| Crystal | Space group | Method | Wavelength at the reflectance minimum [nm] | R at the reflectance dip [%] |
|---|---|---|---|---|
| PtZr6Br15 | Im-3m | r2SCAN+rVV10 | 590 | 17 |
| Y5ZrIr6 | Cmmm | r2SCAN meta-GGA | 420 | 33 |
| SrPd2Sb2 | P4/nmm | r2SCAN meta-GGA | 460 | 21 |
| Zr6AlSb2 | P-62m | r2SCAN meta-GGA | 480 | 42 |
| PtCu5Zn6 | Cmmm | r2SCAN meta-GGA | 480 | 43 |
| LaPd2Sn | P63/mmc | r2SCAN meta-GGA | 520 | 33 |
| SrPtGe3 | I4mm | r2SCAN meta-GGA | 520 | 47 |
| Y2HfN3 | Immm | r2SCAN meta-GGA | 550 | 2 |
| La4RuCl5 | C2/m | r2SCAN+rVV10 | 740 | 21 |
| Sr4Pt2Cu | R-3m | r2SCAN meta-GGA | 650 | 39 |
| Pt5CdGe | P4/mmm | r2SCAN meta-GGA | 670 | 60 |
| Sr2Rh3ZnSb4 | P-4m2 | r2SCAN meta-GGA | 440 | 26 |
| D022 VPt3 | - | r2SCAN meta-GGA | 630 | 61 |
| Y2ScAgN | P4/mmm | r2SCAN meta-GGA | 660 | 33 |
| NaLiBaSn | F-43m | r2SCAN meta-GGA | 660 | 39 |
| CaMg4In5 | P4/mmm | r2SCAN meta-GGA | 450 | 71 |
| rhombohedral Dy2Zn17 | - | r2SCAN meta-GGA | 600 | 58 |
| V7Ga | I4/mmm | r2SCAN meta-GGA | 460 | 49 |
| Y2CuAu4Al3 | P-4m2 | r2SCAN meta-GGA | 440 | 35 |
| ZrTiTa2 | F-43m | r2SCAN meta-GGA | 520 | 39 |
| Hf2PdCu3Al2 | P-4m2 | r2SCAN meta-GGA | 430 | 36 |
| La4ZnTe3 | Cmmm | r2SCAN+rVV10 | 510 | 16 |
| CaLa5P6 | C2/m | r2SCAN+rVV10 | 410 | 26 |
| MoRh2Al8 | Immm | r2SCAN meta-GGA | 580 | 43 |